trigonal Se (space group P3121) was studied in PBE+D3(BJ) (remark: without LO-TO splitting), where its highest phonon wavenumber at q = 0 (without LO–TO splitting) equals 203 cm-1. In the lab, Se (P3121) shows a highest zone-centre phonon of 237 cm⁻¹ (trigonal selenium, single crystal, A1, Raman). Within DFT-r2SCAN, Sc2InGaO6 (space group R3) (+1.5% biaxial strain in the (0001) plane) (remark: doubtful) is found to have a directionally averaged hole effective mass (harmonic mean) of 2.430 m_0. Ta2VCN2 (space group P3m1) (on the lattice of Ta2NbCN2) was studied in DFT-PBE, where its density of states within about 0.2 eV of the Fermi energy equals 0.536 states/eV per atom. Within DFT (LDA), cubic Br3CsPb (space group Pm-3m) (at the lattice parameters of CsPbI3) is found to have a computed energy gap of 1.87 eV. A sheet of ordered Sn0.5Ge0.5S2 was studied in DFT-PBE, where its avg. NN distance rNN equals 2.474 Å, its vertical distance between the top and bottom atoms equals 2.908 Å, its unit-cell parameter a equals 3.571 Å, its lattice constant b equals 6.200 Å and its average S-site bond length (3 nearest neighbors) equals 2.516 Å. Within DFT (LDA), orthorhombic ordered Zr0.5Ti0.5O2 (space group Cmmm) (+1.5% axial strain along [001] at fixed cross-section) is found to have an E(ε) − E(0) of 3.756 meV/atom and a longitudinal stress in uniaxial tension (+) or compression (−) of 7.015 GPa. Within DFT-PBE, Ni2GaAl (space group P4/mmm) (+2% biaxial strain in the (110) plane) is found to have a unit-cell parameter a of 4.080 Å, a lattice parameter c of 2.986 Å, a theoretical density of 7.159 g cm⁻³, an avg. NN distance rNN of 2.528 Å, a minimum distance from Ga to its nearest neighbors of 2.528 Å and a longest Ga bond length in the first coordination shell of 2.528 Å. Within DFT-PBE, D022 Al3Ti is found to have a mean atomic volume of 15.9 Å3/atom. Within SCAN, tetragonal ordered Sc0.5In0.5N (space group P-4m2) is found to have a lowest Γ-point phonon frequency excluding acoustic modes (imaginary reported as negative) of 217.3 cm-1. Within DFT-PBE, tetragonal HgS4Sc2 (space group P-42m) is found to have a theoretical density of 3.670 g cm⁻³, an avg. NN distance rNN of 2.478 Å, a unit-cell parameter a of 5.760 Å, a lattice parameter c of 5.711 Å and an average Sc-site bond length (4 nearest neighbors) of 2.460 Å. Within DFT (LDA), SnSi2 (space group I-4m2) (+0.8% biaxial strain in the (110) plane) (remark: without LO-TO splitting) is found to have a highest phonon wavenumber at q = 0 (without LO–TO splitting) of 445 cm-1. Within DFT-PBEsol, rhombohedral AuInO2 (space group R-3m) is found to have a mean atomic volume of 14.7 Å3/atom.